First-principles data

Calculations on the band of the umbrella of CH3 bonded to Si (3 modes per cell) at the reacting site after the step Si-H* + SiMe3(NMe2) → Si-SiMe3* + HNMe2 on dimerized Si(100) slab (2×1 reconstruction, one terminal H per dimer atom) (1.2 nm² supercell) with DFT-PBEsol (remark: not checked against measurements; the product may have lower forms) yield an IR intensity per cell from the dynamic dipole normal to the surface of 5.8 km/mol.